Simulation summary

According to MACE-MPA-0 (machine-learned potential), ilmenite cadmium metastannate [R-3, No. 148] (uniaxial strain ε = +0.75% along [11-20]) has a volume of 13.6 Å³ per atom.
According to GGA-PBEsol, WC-type ruthenium monoboride (ε_biax = +2% in the (10-10) plane) has a volume of 10.2 Å³ per atom.
According to WC, trigonal In3AgLa2 [P3m1, No. 156] (at 1.5 gigapascals) has a volume of 26.2 Å³ per atom.
At the r2SCAN+D3(BJ) level, rhombohedral ZrSHCl [R3m, No. 160] (uniaxial strain ε = -1.2% along [1-100]) shows a volume of 16.8 Å³ per atom.